Simulation summary

compound  symmetry  functional  atomic volume [Å^3/atom]
zinc scandium aluminum oxide Zn4ScAlO7  P6_3/mmc, #194  rigid-ion Morse (force field)  11.1
Nb4B2GeSe  P-6m2  r2SCAN  15.0
niobium tungsten titanium oxide Nb2WTiO8  Cmmm, #65  SevenNet-0 (machine-learned potential)  12.0
CaHF  P4/nmm  r2SCAN  13.4